Simulation summary

Calculations on orthorhombic I1 In1 in Cmcm with r2SCAN yield a hole eff. mass (directional harmonic avg.) of 0.272 m₀.

With PBE+D3(BJ), we obtain for a freestanding sheet of In2 S3 (parallel-stacked bilayer, S on top of S) an EA of 5.8 eV.

Calculations on monoclinic Al3 As2 Ga3 P2 Sb2 in Pm ((1+1) SL) with PET-MAD-S 1.6 (machine-learned potential) yield a bulk elastic modulus of 64 GPa.

With GFN1-xTB (tight binding), we obtain for hexagonal Mo1 Nb1 Se4 in P-6m2 a volume of 19 Å^3/atom.

With PBEsol, we obtain for tetragonal ordered AlSb0.5As0.5 in P-4m2 ((2+2) SL) a volume of 26 Å^3/atom.

With MACE-MPA-0 (machine-learned potential), we obtain for tetragonal ordered Mg0.5Zn0.5O in P-4m2 a volume of 12 Å^3/atom.

With PBE, we obtain for orthorhombic Co2 Fe1 Mn1 Ni2 Pt2 in Pmmm ((2+2) SL) a volume of 13 Å^3/atom.

With PW91, we obtain for NiAs-type MoN in P63/mmc a ΔH_f of -0.5 eV atom⁻¹. In experiments on MoN (phase not stated), the formation enthalpy is -70 kJ/mol.

Calculations on a freestanding sheet of I1 Lu1 P1 Tl1 (bilayer, 0° twist, Tl atop Lu) with HSE06 (remark: doubtful: the run may have ended in a false, metastable or unconverged electronic or spin state) yield an EA of 3.9 eV.

With PET-MAD-S 1.6 (machine-learned potential), we obtain for triclinic ordered Mg0.5Zn0.5S0.5Se0.25Te0.25 in P1 ((2+2) SL) a ΔH_f of -1.1 eV atom⁻¹.

Calculations on a freestanding sheet of Se1 Te1 W1 (180°-twisted bilayer with Te in the hollow position) with optB88-vdW (remark: doubtful) yield an ionisation energy of 5.6 eV.

With PBE, we obtain for trigonal Co1 O1 Te1 Zn1 in P3m1 a mean density of states in a window of roughly ±0.4 eV centred on E_F of 0.688 states/eV per atom, a spin polarization near the Fermi level of -75.86 % and a largest single-site spin moment (m_max) of 2.056 Bohr magnetons.

With PBE, we obtain for BaSrMnWO6 in F-43m (1 + 1 superlattice) a largest single-site spin moment (m_max) of 4.124 Bohr magnetons.

With LDA, we obtain for PdCo2Pt in C2/m a net magnetization of 1.0 Bohr magnetons per atom.

With PBE, we obtain for Cs2HgPbF6 in P4/mmm (2 + 2 superlattice) a crystallographic density D_x of 5.940 g/cm³, an average nearest-neighbor distance ⟨d_NN⟩ of 2.549 angstrom, a lattice constant a of 4.813 angstrom, a length of lattice vector c of 19.01 angstrom, a mean interatomic distance between lead and its 6 nearest neighbouring atoms of 2.431 angstrom and a mean interatomic distance between mercury and its 6 nearest neighbouring atoms of 2.364 angstrom.

Calculations on monoclinic Ag1 Au1 Co4 Zn2 in P21/m ((2+2) SL) with LDA yield a crystallographic density D_x of 11.31 g/cm³, an average nearest-neighbor distance ⟨d_NN⟩ of 2.492 angstrom, a lattice constant a of 4.416 angstrom, a b lattice parameter of 2.642 angstrom, a length of lattice vector c of 16.92 angstrom and a β angle of the conventional unit cell of 93.26 deg.

Calculations on a freestanding sheet of Se1 Te1 V1 with HSE06 yield a largest single-site spin moment (m_max) of 1.302 Bohr magnetons.

Calculations on tetragonal ordered CsNaTe0.5S0.5 in P4mm ((1+1) SL) with PET-MAD-S 1.6 (machine-learned potential) yield a ΔH_f of -1.3 eV atom⁻¹.

With PBEsol, we obtain for VWGe2Si2 in Cmmm (remark: doubtful: it includes the strain energy of another functional's geometry) a ΔH_f of -0.3 eV atom⁻¹.

With PBE, we obtain for AgCuIn2Se2S2 in P-4 (2 + 2 superlattice) a calculated E_gap of 0.0 eV.

With PBEsol, we obtain for tetragonal Fe1 Mn2 Ni4 Pd1 in P-4m2 ((1+1) SL) a mean density of states in a window of roughly ±0.4 eV centred on E_F of 1.158 states/eV per atom, a spin polarization near the Fermi level of -11.25 % and a largest single-site spin moment (m_max) of 3.186 Bohr magnetons.

Calculations on rhombohedral C1 Nb2 O1 in R-3m with MACE-MPA-0 (machine-learned potential) yield an elastic modulus C44 of 27.69 GPa.

With HSE06@PBE, we obtain for ZnCdTe2 in P-4m2 a calculated E_gap of 1.7 eV.

Calculations on triclinic ordered Si0.5Ge0.5Te0.5S1.5 in P1 ((1+1) SL) with GLLB-SC (remark: doubtful) yield a hole eff. mass (directional harmonic avg.) of 1.683 m₀.